formula & space group & system & theory & remark & result \\
\hline
Y2CuSe(100) surface & Cmcm, No. 63 & 7.7 Å thick film & DFT-PBEsol & - & work function 2.91 eV \\
Ti4W(010) surface & P2_1/m, No. 11 & 9.1 Å thick film & EAM (force field) & - & γ_surf 1.55 J/m² \\
YTaGe & P4/nmm & (100) surface, 6.0 Å film & DFT-PBEsol & - & work function 3.77 eV \\
VNi5 & C2/m, No. 12 & - & SevenNet-l3i5 (machine-learned potential) & - & volume per atom 10.9 Å³/atom \\
antiperovskite Cr3PtN & - & S_N defect, on 1 of 8 sublattice sites & DFT-PBEsol & doubtful: the cells may be in different spin or electronic states, so their differences needn't come from the stated change & total spin magnetic moment of the cell 3.649 Bohr magnetons \\
MgHgI2(11-20) surface & R-3m, No. 166 & 12.3 Å thick film & sX-LDA & - & ionization potential 4.91 eV \\
Cs3Li3As2 & R-3m, No. 166 & neutral V_Li defect, cell size N_atoms = 32 & DFT-r2SCAN & - & total spin magnetic moment of the cell 1 Bohr magnetons; max. atomic spin moment m_s 0.191 Bohr magnetons \\
kaliochalcite (KH3Cu2S2O10) & - & - & DFT-r2SCAN & - & max. atomic spin moment m_s 0.726 Bohr magnetons \\